First-principles data

HfZrBeGe3Se in P4/nmm / r²SCAN / Wulff shape flatness: 3.37 / area fraction of the dominant facet family in the Wulff shape: 61 % / weighted surface energy γ̄ (Wulff shape): 0.71 J/m^2 / formation energy of a 5-nanometer particle: -0.588 eV per atom / Wadell sphericity of the Wulff polyhedron: 0.73
SnGeTe2 in R3m / r2SCAN+rVV10 / Wulff shape flatness: 1.14 / Wulff shape elongation: 1